DFT results

[r2SCAN+rVV10] amorphous porous organosilicate (SiCOH) with a 2:3 molar ratio of methyl groups to silicon (Si₂₇C₁₈O₄₅H₅₄ structural model), reaction Si-CH3 + HF → Si-F + CH4 of one molecule with one Si-CH3 bond, at one 1.84 Å bond picked for a low transition state, with the attacked Si bonded to O at 1.62, O at 1.62, O at 1.63 and C at 1.84 Å, and the leaving C to H at 1.09, H at 1.09, H at 1.10 and Si at 1.84 Å at angles of 110°, 111° and 111° to the bond, before the molecule comes (remark: the glass is a bond-switching model): QTAIM charge of the attacked Si center = 3.15 e, net Bader charge on the departing C = -0.75 e
[r2SCAN+rVV10] SiO₂ with an amorphous structure, reaction Si-O + HCl → Si-Cl + H-O of one molecule with one Si-O bond, post-reaction structure for a 1.61 Å scissile bond chosen as representative, where the attacked silicon had 4 O ligands and the leaving oxygen bound 2 Si at 158° to the bond (remark: a learned potential made the glass): QTAIM charge of the attacked Si center = 3.19 e, net Bader charge on the departing O = -1.45 e, Bader charge on the Cl atom of the molecule = -0.76 e, Bader charge of the transferred hydrogen = 0.65 e